DFT results

| formula | system | theory | remark | result |
|---|---|---|---|---|
| OH-terminated amorphous SiO<sub>2</sub> (4.1 OH nm⁻²) | reaction O-H* + Ru(C6H6)(chd) → O-Ru(chd)(C6H6·H)* (Ru(C6H6)(chd) = (benzene)(1,3-cyclohexadiene)ruthenium), 1.45 nm² supercell | rev-vdW-DF2//r2SCAN+rVV10 | r2SCAN+rVV10 missed its lab check on barriers; a lower path may exist; one patch of a glass that a learned potential made; the slab has a lower form | activation energy E<sub>a</sub> referenced to the adsorbed state 1.76 eV; transition-state energy referenced to the reactants at infinite separation 0.80 eV |
| stepped Si(001)-2x1:Cl surface, SB steps, rebonded edge structure | reaction Ge2H6(g) + Cl* → GeH3* + GeH3Cl(g) (exchange with a surface group; the two bonds swap partners) at a surface Si atom that is rebonded to a step, 4.73 nm² surface cell | r2SCAN+rVV10 | not checked against measurements | E<sub>a</sub> (relative to the adsorbed state) 2.28 eV; apparent barrier referenced to separated reactants 1.95 eV; energetic span of the reaction path, desorption included (largest rise from any state to a later one) 2.28 eV |
| bare WC(0001), ending in W | etch step HF(g) → F (on 1 W) + H (on 3 W) (HF breaking its H-F bond), 0.88 nm² surface cell | rev-vdW-DF2//r2SCAN+rVV10 | not checked against measurements | activation energy E<sub>a</sub>, referenced to the adsorbed state 0.06 eV; energy of the TS referenced to the separated reactants -0.30 eV; reverse activation energy 1.59 eV |
| Ru (0001), bare | reaction CoCp2 → Co(C5H5)* + C5H5* (CoCp2 = bis(cyclopentadienyl)cobalt), 1.01 nm² supercell | r2SCAN+rVV10 | this method missed its lab check on barriers; a higher saddle may lie on the way; an unconfirmed saddle | activation energy E<sub>a</sub> referenced to the adsorbed state 0.37 eV; transition-state energy referenced to the reactants at infinite separation -1.55 eV |
| H-passivated Si(001)-(2×1) | reaction SiH4(g) + H* → SiH3* + H2(g) (exchange with a surface group; the two bonds swap partners) at a surface Ge atom next to Si, 2.36 nm² surface cell | HSE06-D3(BJ)//r2SCAN+rVV10 | not checked against measurements | E<sub>a</sub> (relative to the adsorbed state) 2.35 eV; apparent barrier referenced to separated reactants 2.05 eV; reverse activation energy from the adsorbed products 2.49 eV; energetic span of the reaction path, desorption included (largest rise from any state to a later one) 2.35 eV |
| otherwise H-covered Si(001)-2×1, with one C atom just under the site | reaction Cl* + H* → HCl(g) (recombinative desorption) at the two atoms of one dimer (Si-Cl and Si-H), 2.36 nm² cell | HSE06-D3(BJ)//r2SCAN+rVV10 with a CCSD(T) cluster correction | r2SCAN+rVV10 missed its lab check on barriers; no saddle was found | forward reaction barrier, E<sub>a</sub>,fwd 3.14 eV |
| OH-terminated amorphous HfO<sub>2</sub> (6.7 OH nm⁻²) | reaction benzotriazole → C6H4N3* + H* (by N-H scission), 1.19 nm² supercell | r2SCAN+rVV10 | this method missed its lab check on barriers; one patch of a glass that a learned potential made | activation energy E<sub>a</sub> referenced to the adsorbed state 0.12 eV; transition-state energy referenced to the reactants at infinite separation -1.49 eV |
| W (110), bare | reaction SiH3(NSi2H6) → SiH2(NSi2H6)* + H*, 1.13 nm² supercell | rev-vdW-DF2//r2SCAN+rVV10 | r2SCAN+rVV10 missed its lab check on barriers | activation energy E<sub>a</sub> referenced to the adsorbed state 0.00 eV; transition-state energy referenced to the reactants at infinite separation -5.99 eV |